Simulation summary

(101) facet of SiO2 in the α-cristobalite phase capped with 4.9 NH2 per nm², N atom (in C6H18N3Zr; bonded to 2 C and Zr; one of 3 alike) of the adsorbed product of the step N-H* + Zr(NMe2)4 → N-Zr(NMe2)3* + HNMe2, θ = 0.61 nm⁻² / PBEsol ΔSCF on r2SCAN+rVV10 geometries (remark: its lab check passed, but had no case like this; one of several forms of this termination; the surface is metastable, as it has a lower form; the product may have lower forms) / N 1s BE (vs. E_vac of the adsorbate-free surface, one-point calibration to experiment): 402.04 eV
bare, unpassivated (101) surface of the anatase polymorph of TiO2, N atom (in C8H24N4Ta; bonded to 2 C and Ta, and to Ti of the surface; one of 3 alike) of the adsorbed product of the step Ta(NMe2)5 → Ta(NMe2)4* + NMe2*, θ = 0.86 nm⁻² / HSE06 ΔSCF on r2SCAN+rVV10 geometries (remark: not checked against measurements; the product may have lower forms) / shift of the N 1s binding energy relative to N bonded to 2 C and Ta in gaseous Ta(NMe2)5, mean over 5 alike atoms: 0.83 eV
low-density amorphous InGaZnO4 (4.75 g/cm³), O atom (neighbours Ga at 1.84 Å (which has 4 O), Ga at 1.86 Å (3 O), Zn at 1.91 Å (4 O); 2.99 Å from the defect) at an O vacancy with one H 3.6 Å away (charge 0; as H on metal; the missing O was bonded to 1 In, 2 Ga and 1 Zn; the metals nearest to the vacant site are Ga at 1.8 Å, Zn at 2.7 Å, Ga at 3.0 Å, Ga at 3.4 Å and Ga at 3.7 Å) / LAK on r2SCAN geometries (remark: a learned potential made the glass; this form is never the stable one in HSE06) / l = 0 component of the spin population in the atom's PAW augmentation sphere: 0.010 electrons / spin-up minus spin-down p occupancy of the atom's PAW sphere: 0.069 electrons
gas-phase dissociation BMe2(SiMe3)⁻ → BMe(SiMe3) + CH3⁻ / ωB97M-V//ωB97X-D3(BJ) (remark: not checked against measurements; more diffuse functions might bind the anion more; the ion is at best metastable) / dissociation energy (T = 0 K): 4.12 eV